FeN<sub>2</sub>Sr<sub>2</sub> [C2/m, #12] by r²SCAN shifted to the HSE06 gap → n(0) 2.61, ε<sub>∞</sub> 6.84, RI at 589 nm 3.05, zero-frequency electronic birefringence Δn(0) 0.402, Δn at 589 nm 0.345, direct absorption onset at α = 1 μm⁻¹ 1.70 eV
LiNa<sub>2</sub>Se<sub>4</sub>Ta [P-42m, #111] by r²SCAN+rVV10 shifted to the HSE06 gap → n(0) 1.86, ε<sub>∞</sub> 3.45, RI at 589 nm 1.95, zero-frequency electronic birefringence Δn(0) 0.032, Δn at 589 nm 0.043, Abbe coefficient 12